crystal & space group & experiment & method & remark & total magnetic moment per atom [μ_B/atom] \\
\hline
orthorhombic B4 Se7 Sr1 & Pmn2_1, no. 31 & - & DFT-r2SCAN & - & 0.00 \\
tetragonal CuInSnSe4 (copper indium tin selenide) & I-4, no. 82 & - & DFT-r2SCAN & - & 0.00 \\
cubic Li-Cd-In compound Li2CdIn & F-43m, no. 216 & - & DFT-r2SCAN & - & 0.00 \\
monoclinic ScMo2O6 (scandium molybdenum oxide) & P2_1/c, no. 14 & - & r2SCAN+rVV10 & - & 0.00 \\
orthorhombic ScCr6Ge6 (scandium chromium germanide) & Amm2, no. 38 & - & DFT-r2SCAN & - & 0.00 \\
tetragonal Zr-Tc-Zn compound Zr5TcZn4 & P4/mmm, no. 123 & - & DFT-r2SCAN & - & 0.00 \\
Gd & R-3m & Gd (hcp, P63/mmc): saturation moment per atom 7.63 μB & DFT-r2SCAN & - & 0.00 \\
Ba2NpMoO6 & I4/m & - & r2SCAN+U & - & 0.00 \\
orthorhombic HfZr2O (hafnium zirconium oxide) & Pnna, no. 52 & - & DFT-r2SCAN & - & 0.00 \\
CsV3O8 & P21/m & - & DFT-r2SCAN & - & 0.00 \\
orthorhombic HoFe3Ge2 (holmium iron germanide) & Pnma, no. 62 & - & DFT-r2SCAN & 4f moments left out & 1.28 \\
rhombohedral CeThN2 (cerium thorium nitride) & R-3m, no. 166 & - & DFT-r2SCAN & the magnetic order is undecided & 0.00 \\
orthorhombic Sc-Co-Al compound Sc6Co2Al & Immm, no. 71 & - & DFT-r2SCAN & the magnetic order is undecided & 0.00 \\
orthorhombic Ge3 Se2 Te1 & Cmc2_1, no. 36 & - & r2SCAN+rVV10 & - & 0.00 \\
triclinic Ba8Nb7WO28 (barium niobium tungsten oxide) & P1, no. 1 & - & DFT-r2SCAN & the magnetic order is undecided & 0.02 \\
monoclinic B7 F56 Ga1 Sn16 & Cm, no. 8 & - & r2SCAN+rVV10 & - & 0.00 \\
LiPt2Bi4 & R-3m & - & r2SCAN+D4 & - & 0.00 \\
BaSrGaTaO6 & F-43m & - & DFT-r2SCAN & - & 0.00 \\
orthorhombic La-Ni-Sn compound LaNiSn2 & Cmcm, no. 63 & - & DFT-r2SCAN & - & 0.00 \\
triclinic Ag8 As7 B1 Se16 & P-1, no. 2 & - & r2SCANh & - & 0.00 \\
monoclinic Bi1 Sb1 Te4 Tl2 & P2/m, no. 10 & - & r2SCAN+rVV10 & - & 0.00 \\
orthorhombic DyPdAl & - & - & DFT-r2SCAN & 4f moments left out & 0.00 \\
Bi8MnAl7(BO3)16 & C2 & - & DFT-r2SCAN & the magnetic order is undecided & 0.05 \\
Ca8Mn15NiSb16 & Cm & - & r2SCAN+rVV10 & the magnetic order is undecided & 0.14 \\